Crystal	Symmetry	Case	Method	Remark	Result
Cd4SSe3	Pm	-0.8% biaxial strain in the (001) plane	r²SCAN	-	calculated smallest direct gap 1.164 eV
AgPdRhTa	Pmmm	-	PET-MAD-S 1.6 (machine-learned potential)	-	formation energy per atom -0.1 eV/atom
Zr4Sn2CN	P-3m1	-	LDA	-	atomic volume 17 Å³/atom
AgAlCu₂	P4mm	-	r²SCAN	-	ρ(300 K) 5 μΩ cm
GaInPt₅	P4/mmm	-	GGA-PBEsol	-	formation energy per atom -0.4 eV/atom
AsGa₄P₂Sb	P3m1	-	MACE-MPA-0 (machine-learned potential)	without LO-TO splitting	maximum zone-center phonon frequency (no LO-TO splitting) 352 1/cm
F₆PdTl₂	Fm-3m	-2.25% axial strain in the [110] direction	GGA-PBEsol	-	lowest zone-centre optic mode frequency (negative when imaginary) 38.36 1/cm; relative permittivity ε_r (electronic contribution, averaged over directions) 3.155; long-wavelength refractive index n_∞ averaged over polarisation directions 1.776
Au₄La₃LuO₄	I4mm	-	HSE	doubtful: the gap is so narrow that the bands may be crossed or inverted	calculated bandgap energy 0.0 eV
GaHf₂N	R3m	P = 2.5 GPa	r²SCAN	-	ρ_0λ within the basal plane 13.52 10⁻¹⁶ Ω m²; c-axis resistivity–mean free path product 23.38 10⁻¹⁶ Ω m²
Mg₂STe	P3m1	-2% axial strain in the [0001] direction	HSE	-	calculated smallest direct gap 2.499 eV; strain-induced change in total energy 1.859 meV atom⁻¹; tension-positive uniaxial stress -1.039 GPa
BiKSe₂	R3m	P = 3 GPa	r²SCAN	without LO-TO splitting	maximum zone-center phonon frequency (no LO-TO splitting) 172 1/cm
La4SnGe3	Cm	-	r²SCAN	-	density of electronic states g(E) within roughly 0.2 eV on either side of the Fermi level 0.760 states/eV per atom
Ca3BPO3	P63/mmc	-	r²SCAN	-	ρ_calc 2.658 g/cm³; average nearest-neighbor distance ⟨d_NN⟩ 1.954 angstrom; unit-cell parameter a 5.052 angstrom; lattice constant c 11.87 angstrom; mean radius of the first coordination shell around the calcium site 2.431 angstrom
Ba₂O₆TaTl	Fm-3m	+0.8% axial strain in the [001] direction	r²SCAN	without LO-TO splitting	maximum zone-center phonon frequency (no LO-TO splitting) 803 1/cm
Al₃Ga₂InP₆	Pmm2	-	PET-OMAD-S (machine-learned potential)	-	Debye temperature from elastic constants 410.7 K
GeSi10C	P3m1	+1.5% biaxial strain in the (11-20) plane	GFN1-xTB (tight binding)	-	strain-induced change in total energy 1.017 meV atom⁻¹; average in-plane stress (σ_xx + σ_yy)/2 (tensile > 0) 0.863 GPa